Simulation summary

Q: What does collision-limit rate theory on CCSD(T)//ωB97X-D3(BJ) give for the gas-phase conversion of AlF$_{3}$ to Al(CH$_{3}$S)F$_{2}$ via protonolysis by CH$_{3}$SH with release of HF (remark: the same calculation in ωB97M-V missed its lab check on rates; no saddle was found, and the real rate may be far lower)?
A: The log10 of an upper limit on the rate constant (cm³ molecule⁻¹ s⁻¹) at 100 °C in the high-pressure limit is -20.1, the log10 of an upper limit on the rate constant (cm³ molecule⁻¹ s⁻¹) at 200 °C in the high-pressure limit is -17.9, the log10 of an upper limit on the rate constant (cm³ molecule⁻¹ s⁻¹) at 300 °C in the high-pressure limit is -16.4 and the log10 of an upper limit on the rate constant (cm³ molecule⁻¹ s⁻¹) at 400 °C in the high-pressure limit is -15.4.

Task: estimate the binary-encounter-Bethe (BEB) theory on G0W0 levels//ωB97X-D3(BJ) result for gaseous GeMe3(SiCl3) (name: trimethyl(trichlorosilyl)germane) (remark: not checked against measurements).
Answer: electron energy E$_{max}$ at peak ionization cross section 67 eV

Task: estimate the DFT-HSE06 result for silver at the silicon position (Ag$_{Si}$) in 4H-silicon carbide (4H polytype, charge -1, spin 1, on the hexagonal site of Si, about C3v symmetry, nucleus: C with 3 Si at 1.83 to 1.84 Å and 1 Ag at 2.14 Å, with the most spin, mean of 3 alike).
Answer: isotropic ¹³C hyperfine coupling constant 23.1 MHz, dipolar ¹³C hyperfine coupling constant T (A∥ = a$_{iso}$ + 2T) 17.3 MHz, ∫(ρ↑ − ρ↓) dV over the atom's Voronoi cell 0.379 electrons, s-orbital spin population in the atom's PAW sphere 0.013 electrons and N$_{p}$↑ − N$_{p}$↓ in the atom's PAW sphere 0.205 electrons

Q: What does DFT-HSE06 give for interstitial H near the interface of amorphous Y2O3 on amorphous SiO2 (2.0 Å into the amorphous SiO2 from interface 1, bonded to 1 O at charge +1, bonded to 1 Si at charge -1, Fermi level at the VBM of amorphous Y2O3, against H2 molecules) (remark: one site in one model; not checked against measurements)?
A: The defect formation energy E$_{f}$ for q = +1 is -3.06 eV.